{"formula": "amorphous SiO2 surface bearing 4.1 OH groups per nm²", "case": "reaction O-H* + Ru(acac)3 → O-Ru(acac)2* + Hacac (Ru(acac)3 = tris(acetylacetonato)ruthenium) at a full inhibitor layer of acetic acid (bound by AcOH + OH* → C2H3O2* + H2O; 3.4 per nm²), 1.45 nm² cell", "xc": "optB88-vdW//r²SCAN+rVV10", "remark": "not checked against measurements; an unconfirmed saddle; one patch of a glass that a learned potential made; the slab has a lower form", "TS energy relative to separated reactants [eV]": 0.76}
{"formula": "amorphous Si3N4 with 4.3 NH2 and 4.3 NH per nm²", "case": "reaction Ru(tmm)(CO)3 → Ru(tmm)(CO)2* + CO (Ru(tmm)(CO)3 = tricarbonyl(trimethylenemethane)ruthenium) at a full inhibitor layer of dichlorodimethylsilane (bound by SiMe2Cl2 + H* → SiC2H6Cl* + HCl; 2.6 per nm²), less one molecule per cell,, 1.16 nm² cell", "xc": "rev-vdW-DF2//r²SCAN+rVV10", "remark": "not checked against measurements; an unconfirmed saddle; its edge-sharing tetrahedra may be unusually reactive; one patch of a glass that a learned potential made; the slab has a lower form", "TS energy relative to separated reactants [eV]": 1.35, "energy barrier with respect to the adsorbed state [eV]": 1.88, "shift of the transition-state energy by the inhibitor, inhibited less uninhibited surface, each at its best site [eV]": 0.37}
{"formula": "bare Cu(111) surface", "case": "reaction [C2H5O]* + Hf(NMe2)4 → NMe2* + [C2H5O]Hf(NMe2)3 (Hf(NMe2)4 = tetrakis(dimethylamido)hafnium) at a full inhibitor layer of ethanol (bound by EtOH → C2H5O* + ½ H2; 4.7 per nm²), 1.48 nm² cell", "xc": "r²SCAN+rVV10", "remark": "not checked against measurements; from a constrained structure, not a true saddle", "TS energy relative to separated reactants [eV]": -0.14, "energy barrier with respect to the adsorbed state [eV]": 0.50}
{"formula": "amorphous TiO2 surface bearing 4.1 OH groups per nm²", "case": "reaction O-H* + HfCl4 → O-HfCl3* + HCl at a full inhibitor layer of trimethoxy(propyl)silane (bound by Si(nPr)(OMe)3 + H* → SiC5H13O2* + CH4O; 2.0 per nm²), less one molecule per cell,, 1.46 nm² cell", "xc": "ωB97M-V//r²SCAN+rVV10", "remark": "not checked against measurements; an unconfirmed saddle; one patch of a glass that a learned potential made", "TS energy relative to separated reactants [eV]": -1.23, "energy barrier with respect to the adsorbed state [eV]": 0.77, "shift of the transition-state energy by the inhibitor, inhibited less uninhibited surface, each at its best site [eV]": 0.21}